phonons alone in r2SCAN, at 300 K gives B3V2 (Cmcm) an electron λ_mfp (300 K, r2SCAN, any SOC correction applied) of 8.6 nm and a r2SCAN electron-phonon resistivity at 300 K, SOC-corrected where applicable of 13.00 uOhm cm.